Within r2SCAN, with HSE06's ε∞, O6RuTiY (Pna21) is found to have a highest Γ-point phonon frequency including LO–TO splitting of 826 cm-1.
FeTaO4 (P21/c) was studied in r2SCAN+U, with HSE06's ε∞, where its highest Γ-point phonon frequency including LO–TO splitting equals 872 cm-1.
O6TaTiV (P42nm) was studied in r2SCAN, with HSE06's ε∞, where its highest Γ-point phonon frequency including LO–TO splitting equals 843 cm-1 and its largest principal refractive index equals 2.42.
TiVO4 (I41md) was studied in r2SCAN+U, with HSE06's ε∞, where its highest Γ-point phonon frequency including LO–TO splitting equals 868 cm-1 and its largest principal refractive index equals 2.64.
O6TiV2 (Pnnm) was studied in r2SCAN+U, with HSE06's ε∞, where its highest Γ-point phonon frequency including LO–TO splitting equals 874 cm-1 and its largest principal refractive index equals 2.65.
Within r2SCAN+U, with PBEsol+U's ε∞, FeTi2SbO8 (C2/m) is found to have a highest Γ-point phonon frequency including LO–TO splitting of 797 cm-1.
alpha-chromic oxide was studied in r2SCAN+U, with HSE06's ε∞, where its highest Γ-point phonon frequency including LO–TO splitting equals 747 cm-1.
Cu2O12Ta2Ti2Zn (Pnnn) was studied in r2SCAN+U, with HSE06's ε∞, where its highest Γ-point phonon frequency including LO–TO splitting equals 835 cm-1.
Within r2SCAN+U, with HSE06's ε∞, Ge7Mn6O30Ti5 (P-1) is found to have a highest Γ-point phonon frequency including LO–TO splitting of 863 cm-1 and a static birefringence of 3.29.
Within r2SCAN, with HSE06's ε∞, NbNiO6V (C2/m) is found to have a highest Γ-point phonon frequency including LO–TO splitting of 906 cm-1 and a static birefringence of 2.31.
Within r2SCAN+U, with HSE06's ε∞, Na3CaFe2(PO4)3 (C2/m) is found to have a highest Γ-point phonon frequency including LO–TO splitting of 1178 cm-1 and a dielectric factor 1/ε∞ − 1/ε0 in the Fröhlich coupling of 0.290.
CuNa2O4Ti (P-1) was studied in r2SCAN, with HSE06's ε∞, where its highest Γ-point phonon frequency including LO–TO splitting equals 752 cm-1 and its static birefringence equals 3.61.
Cu2Na4O8SnTi (P-1) was studied in r2SCAN+U, with HSE06's ε∞, where its highest Γ-point phonon frequency including LO–TO splitting equals 655 cm-1 and its static birefringence equals 1.75.
Within r2SCAN+U, with HSE06's ε∞, iron(III) antimonate (FeSbO4) (Cmmm) is found to have a highest Γ-point phonon frequency including LO–TO splitting of 794 cm-1.